With AMSET without the carriers' screening of phonons (r²SCAN's bands fitted to HSE06's, without spin-orbit coupling), we obtain for Ba2Zn2Sb2O (P63/mmc, No. 194) (temperature: 600, bands: hse06, carriers: holes, doping: 19) a p-type Seebeck coefficient S (10¹⁹ cm⁻³, 600 K, AMSET) of 320 μV K⁻¹, an AMSET power factor S²σ at optimal hole doping at 600 K of 10.9 μW/(cm K²), a maximum p-type power factor along the best axis at 600 K from AMSET of 14.6 μW/(cm K²), a p-type power factor anisotropy at 600 K (AMSET, best-axis peak over worst-axis value at the same doping) of 4.1 and a ZT_max (p-type, T = 600 K, κ_ph assumed) of 0.47.
With DD-r²SCANH with spin-orbit coupling, we obtain for ZnIn2SnO6 (R3, No. 146) a computed band-gap energy of 3.9 eV.